First-principles data

Sc2F3Cl3 (P-6m2), on the lattice of Lu2F3Cl3 by r2SCAN+rVV10 -> effective mass of electrons 1.51 mₑ
LuIn2GaO6 (R3) by vdW-DF -> effective mass of electrons 0.21 mₑ
GaAlP2 (P-4m2) by RPBE+D3 (remark: doubtful) -> effective mass of electrons 0.53 mₑ
Na2H3CO4F (P21/m), +1% biaxial strain in the (010) plane by PBE+D3(BJ) -> effective mass of electrons 0.59 mₑ
Mg3Zn2O5 (R-3m), -3% (0001) biaxial strain by LDA -> effective mass of electrons 0.31 mₑ
rutile SnO2 by GGA-PBEsol -> effective mass of electrons 0.18 mₑ; vs observed: electron mass = 0.3 m_e (density-of-states)
Ga7AlP3As5 (Cm) by LDA -> effective mass of electrons 0.05 mₑ
InGaS2 (P-6m2), -2.25% strain along [1-100], no Poisson relaxation by PBE+D3(BJ) -> effective mass of electrons 0.17 mₑ
Pb2SnTiO6 (P4/mmm) by GGA-PBE (remark: doubtful) -> effective mass of electrons 0.76 mₑ
HfTi3O8 (C2/m), +2.4% [001]/[010] shear strain by r²SCAN (remark: doubtful) -> effective mass of electrons 1.00 mₑ
GaAl2N3 (Cm), lattice fixed to that of InAl2N3 by GGA-PBEsol -> effective mass of electrons 0.21 mₑ
Ge3Hf3N8 (P-6) by GGA-PBE -> effective mass of electrons 0.33 mₑ